DFT results

| formula | space group | system | theory | result |
|---|---|---|---|---|
| TaN | #187 | WC structure, sheared on (0001) along [1-100] with a constant superimposed hydrostatic tensile stress of 2 GPa, otherwise relaxed, stress and strain measured from the prestressed state | r2SCAN meta-GGA | τ_true(γ = 15.8%) 28.2 GPa; τ_true(γ = 17.5%) 27.7 GPa; τ_true(γ = 21%) 25.2 GPa |
| GaN | #186 | ordered alloy formed by replacing 1 out of every 8 Ga atoms with Al, wurtzite, charge-neutral Ga7AlN8 supercell, space group P3m1, (10-10)[-12-10] shear, other stress components relaxed | r2SCAN meta-GGA | τ_true(γ = 1.4%) 1.61 GPa; τ_true(γ = 3.5%) 4.03 GPa; τ_true(γ = 7%) 7.95 GPa; τ_true(γ = 10.5%) 11.5 GPa; τ_true(γ = 14%) 14.6 GPa; τ_true(γ = 17.5%) 17.2 GPa |
| Si | #227 | ordered alloy formed by replacing 1 out of every 8 Si atoms with Sn, cell formula Si7Sn, SG P-43m, charge 0, shear plane (111), shear direction [11-2], other σ_ij = 0 | DFT (PBEsol) | τ_true(γ = 1.4%) 0.63 GPa; τ_true(γ = 3.5%) 1.51 GPa; τ_true(γ = 7%) 2.77 GPa; τ_true(γ = 10.5%) 3.76 GPa; τ_true(γ = 14%) 4.48 GPa; τ_true(γ = 17.5%) 4.91 GPa |
| AlRu | #221 | under (001)[100] shear, all other stress components relaxed | r2SCAN meta-GGA | τ_true(γ = 1.4%) 1.87 GPa; τ_true(γ = 3.5%) 4.68 GPa; τ_true(γ = 7%) 9.23 GPa; τ_true(γ = 10.5%) 13.4 GPa; τ_true(γ = 14%) 17.0 GPa |